## Cs2RbTiCl6 in C2/m
r2SCAN+U+rVV10 results
electron density-of-states effective mass: 3.0 m0
300 K effective density of conduction-band states NC: 1.3e+20 cm⁻³
CB1–CB2 separation within the CBM spin channel: 0.02 eV
energy separation to the opposite-spin conduction band minimum: 0.63 eV
hole effective mass: 15 m0
DOS effective mass m*_DOS (holes): 5.8 m0

## MnPtO4 in P21/c
r2SCAN+U results
electron density-of-states effective mass: 1.1 m0
300 K effective density of conduction-band states NC: 3.1e+19 cm⁻³
CB1–CB2 separation within the CBM spin channel: 0.09 eV
hole effective mass: 3.1 m0
DOS effective mass m*_DOS (holes): 4.7 m0
effective DOS Nv (T = 300 K): 2.5e+20 cm⁻³

## TiFe4Si3 in P4/mmm
r2SCAN meta-GGA results
electron density-of-states effective mass: 9.1 m0
300 K effective density of conduction-band states NC: 6.9e+20 cm⁻³
ΔE to next CB: 0.00 eV
hole effective mass: 0.27 m0
DOS effective mass m*_DOS (holes): 0.57 m0
effective DOS Nv (T = 300 K): 1.1e+19 cm⁻³

## K2MnP2S7 in P-1
r2SCAN+rVV10 results
electron density-of-states effective mass: 3.8 m0
300 K effective density of conduction-band states NC: 1.9e+20 cm⁻³
CB1–CB2 separation within the CBM spin channel: 0.00 eV
hole effective mass: 19 m0
DOS effective mass m*_DOS (holes): 6.5 m0
effective DOS Nv (T = 300 K): 4.2e+20 cm⁻³

## UHBr2 in P63/mmc
r2SCAN+rVV10 results
electron density-of-states effective mass: 9.2 m0
300 K effective density of conduction-band states NC: 6.9e+20 cm⁻³
CB1–CB2 separation within the CBM spin channel: 0.00 eV
hole effective mass: 12 m0
DOS effective mass m*_DOS (holes): 14 m0
effective DOS Nv (T = 300 K): 1.3e+21 cm⁻³

## NaZnSc(SO4)3 in R3c
r2SCAN meta-GGA results
electron density-of-states effective mass: 16 m0
300 K effective density of conduction-band states NC: 1.6e+21 cm⁻³
ΔE to next CB: 0.00 eV
hole effective mass: 2.9 m0
DOS effective mass m*_DOS (holes): 3.3 m0
effective DOS Nv (T = 300 K): 1.5e+20 cm⁻³

## KCoScCl6 in C2
r2SCAN+U+rVV10 results
electron density-of-states effective mass: 10 m0
300 K effective density of conduction-band states NC: 8.2e+20 cm⁻³
CB1–CB2 separation within the CBM spin channel: 0.49 eV
energy separation to the opposite-spin conduction band minimum: 0.61 eV
hole effective mass: 7.2 m0
DOS effective mass m*_DOS (holes): 5.9 m0

## C4H6N4O4 in P-1
r2SCAN+rVV10 results
electron density-of-states effective mass: 7.2 m0
300 K effective density of conduction-band states NC: 4.8e+20 cm⁻³
ΔE to next CB: 0.16 eV
hole effective mass: 9.7 m0
DOS effective mass m*_DOS (holes): 11 m0
effective DOS Nv (T = 300 K): 9.6e+20 cm⁻³

## Cs3OsF7 in P4/mbm
r2SCAN meta-GGA results
electron density-of-states effective mass: 7.2 m0
300 K effective density of conduction-band states NC: 4.8e+20 cm⁻³
CB1–CB2 separation within the CBM spin channel: 0.00 eV
energy separation to the opposite-spin conduction band minimum: 2.41 eV
DOS effective mass m*_DOS (holes): 21 m0
effective DOS Nv (T = 300 K): 2.3e+21 cm⁻³

## SrWON2 in Pmc21
r2SCAN meta-GGA results
electron density-of-states effective mass: 0.73 m0
300 K effective density of conduction-band states NC: 1.6e+19 cm⁻³
ΔE to next CB: 0.62 eV
hole effective mass: 1.3 m0
DOS effective mass m*_DOS (holes): 3.5 m0
effective DOS Nv (T = 300 K): 1.6e+20 cm⁻³

## C13H10CrO5S in P-1
r2SCAN+rVV10 results
electron density-of-states effective mass: 8.7 m0
300 K effective density of conduction-band states NC: 6.4e+20 cm⁻³
ΔE to next CB: 0.15 eV
DOS effective mass m*_DOS (holes): 20 m0
effective DOS Nv (T = 300 K): 2.2e+21 cm⁻³
splitting of the top two valence bands: 0.03 eV

## C14H13N5O5 in P-1
r2SCAN+rVV10 results
electron density-of-states effective mass: 8.4 m0
300 K effective density of conduction-band states NC: 6.1e+20 cm⁻³
ΔE to next CB: 0.00 eV
hole effective mass: 3.0 m0
DOS effective mass m*_DOS (holes): 5.0 m0
effective DOS Nv (T = 300 K): 2.8e+20 cm⁻³